First-principles data

DFT-PBEsol predicts that hexagonal ordered Si₀.₅Ge₀.₅ [P-6m2] has an atomic volume of 21.4 A^3/atom.
rMS-RPBEl predicts that a neutral Cu vacancy (site 3 of 5) in tetragonal ordered Cu₇In₀.₅Ga₀.₅ [P4/mmm] (32-atom simulation cell, with respect to the elemental phases) (remark: doubtful: it includes the strain energy of another functional's geometry) has a ΔE_f of 0.55 eV.
r²SCAN+rVV10 gives the (100) surface plane of tetragonal ScCo₄Sn₂Ge₄ [I-42m] (9.7-Å-thick slab) a surface energy per unit area of 1.74 J m-2.
DFT-PBEsol predicts that a neutral Ga-on-C antisite defect in rhombohedral Hf₂GaC [R3m] (28-atom simulation cell, with respect to the elemental phases) has a ΔE_f of 4.47 eV.
hybrid DFT (HSE06) predicts that a S atom occupying an I lattice site in hexagonal Rb₃OI [P6₃/mmc] (on 1 of 6 sublattice sites) has a net magnetic moment of the simulation cell (spin only) of 1 Bohr magnetons and a largest single-site spin moment (m_max) of 0.188 Bohr magnetons.
hybrid DFT (HSE06) gives a (100)-oriented film of ordered Cd₀.₅Hg₀.₅S (≈10-Å-thick layer, film plane {110} in the underlying cubic frame, outermost S exchanged for Se) a theoretical smallest direct gap of 1.742 eV.
DFT (r2SCAN) gives the (110) surface plane of monoclinic BaRu₂O₈ [C2/m] (4.7-Å-thick slab) a magnetic moment per atom of 0.18 μ_B/atom.
TM gives a Nb atom occupying a vanadium lattice site (3-fold site) in hexagonal Ba₃V₂O₃S₄ [P6₃] (on 1 of 4 sublattice sites) a D(E) averaged from about 0.4 eV below to about 0.4 eV above E_F of 0.200 states/eV per atom, a degree of spin polarisation around E_F of 84.28 %, a net magnetic moment of the simulation cell (spin only) of 3.996 Bohr magnetons and a largest single-site spin moment (m_max) of 1.756 Bohr magnetons.
DFT (r2SCAN) gives LaAu6Si2 [P4/mmm] a D(E) averaged from about 0.4 eV below to about 0.4 eV above E_F of 0.352 states/eV per atom.
HISS predicts that the (311) surface of TaW [Fd-3m] (7.7 Å film) has a WF of 4.07 eV.
DFT-PBEsol gives PtAgGa2 [Pmc21] an elastic Debye temperature θ_D of 249.7 K.
hybrid DFT (HSE06) predicts that the (11-20) surface plane of trigonal GaBAs₂ [P3m1] (11.0-Å-thick slab) has a nearest-neighbor distance averaged over all atoms of 2.153 angstrom, a film thickness measured between the outermost atomic centers of 10.08 angstrom and a shortest interatomic distance of 2.022 angstrom.
SevenNet-0 (machine-learned potential) predicts that monoclinic La₄Ag₂As₄SO [Cm] has an arithmetic mean of the Voigt and Reuss shear moduli of 20.00 GPa, an aggregate Young's modulus Y (VRH) of 53.82 GPa, a largest normal-mode wavenumber at the simulation cell's Brillouin-zone center of 377.6 cm⁻¹, a Poisson's ratio (Voigt–Reuss–Hill average) of 0.345, a polycrystalline longitudinal elastic wave velocity v_l of 3.687 km/s and a v_t (polycrystal) of 1.791 km/s.
hybrid DFT (HSE06) gives La substituting for Hf (site 2 of 2) in HfSnO4 [Pmmm] (1 in 4) (remark: doubtful: it includes the strain energy of another functional's geometry) a substitution energy of 5.48 eV.
r²SCAN+rVV10 gives W8Cr [I4/mmm] an atomic volume of 15.4 A^3/atom.
DFT (r2SCAN) predicts that cubic MnPd₇ [Fm-3m] (remark: not the ground state) has a D(E) averaged from about 0.4 eV below to about 0.4 eV above E_F of 0.920 states/eV per atom, a degree of spin polarisation around E_F of -29.96 % and a largest single-site spin moment (m_max) of 4.212 Bohr magnetons.
r²SCAN+SOC gives a neutral W-on-Ta antisite defect in orthorhombic TaW₅Mo₂ [Pbam] (cell size N_atoms = 32) a D(E) averaged from about 0.4 eV below to about 0.4 eV above E_F of 0.407 states/eV per atom.
DFT (r2SCAN) predicts that the neutral N interstitial in orthorhombic CaW₂B₆ [Immm] (27-atom simulation cell, with respect to the elemental phases) has a ΔE_f of 1.23 eV.
BEEF-vdW predicts that hexagonal Hf₄AuZnN₂ [P-6m2] has a D(E) averaged from about 0.2 eV below to about 0.2 eV above E_F of 0.477 states/eV per atom.
PET-OMat-S+D3(BJ) (machine-learned potential) gives monoclinic BiSb₃S₂Se₂Te₂ [Pm] an atomic volume of 28.0 A^3/atom.
hybrid DFT (HSE06) gives a Cu atom occupying a Cd lattice site in rhombohedral ordered Cd₀.₂₅Hg₀.₇₅S₀.₂₅Te₀.₇₅ [R3m] (on 1 of 4 sublattice sites) a theoretical maximum gap around the Fermi energy of 0.244 eV and a theoretical energy separation between the highest filled and lowest empty states of 0.000 eV.
r²SCAN+rVV10 gives the (001) surface of ScBiO3 [P21/c] (7.5 Å film) a conduction band minimum below the vacuum level of 2.39 eV.
HSE06+D3(BJ) predicts that a two-dimensional (2D) nanosheet of monoclinic PdZrMoSe₆ [Cm] (2 layers thick) (remark: doubtful) has a WF of 5.77 eV.
DFT-PBEsol predicts that the (001) surface plane of tetragonal Pt₂Cu [I4/mmm] (5.6-Å-thick slab) has a WF of 5.84 eV.
DFT (r2SCAN) gives the (0001) surface plane of rhombohedral ordered W₀.₆Mo₀.₄ [R-3m] (13.6-Å-thick slab) a surface energy per unit area of 3.72 J m-2.
TASK predicts that a neutral Mg vacancy in tetragonal RbMgBi [P4/nmm] (cell size N_atoms = 24) (remark: doubtful: the moment doesn't fit the electron count, so bands are partly filled on this k-mesh) has a net magnetic moment of the simulation cell (spin only) of 1.107 Bohr magnetons and a largest single-site spin moment (m_max) of 0.147 Bohr magnetons.
DFT-PBEsol gives a neutral O interstitial in Zr3CoPtNiAl3 [P3] (27-atom cell, from the pure elements) a ΔE_f of -2.14 eV.
DFT (r2SCAN) gives monoclinic Ru₂Ir₃Co₂ [C2/m] a lattice parameter a of 8.805 angstrom, a b of 2.677 angstrom, a c-axis length of 7.873 angstrom, a ρ of 16.11 g cm⁻³, a nearest-neighbor distance averaged over all atoms of 2.588 angstrom and a cell angle beta (conventional cell) of 95.15 deg.
DFT (r2SCAN) gives a neutral In-on-Al antisite in InGaAl2P4 [Pmm2] (64-atom cell) an average outward movement of the atoms coordinating the defect site of 0.144 angstrom and a maximum host-atom displacement of 0.148 angstrom.
DFT (r2SCAN) predicts that the (11-20) surface plane of rhombohedral V₂Ru₃Ge₂ [R3m] (6.2-Å-thick slab) has a nearest-neighbor distance averaged over all atoms of 2.465 angstrom, a film thickness measured between the outermost atomic centers of 4.544 angstrom and a shortest interatomic distance of 2.410 angstrom.
BEEF-vdW gives the (101) surface plane of tetragonal ordered Ba₂.₅Ca₀.₅Mg₂ [P4/mmm] (16.7-Å-thick slab) a WF of 2.85 eV.
DFT (LDA) predicts that the (100) surface plane of monoclinic CoVO₄ [C2/m] (16.6-Å-thick slab) (remark: doubtful: it includes the strain energy of another functional's geometry) has a surface energy per unit area of 1.34 J m-2.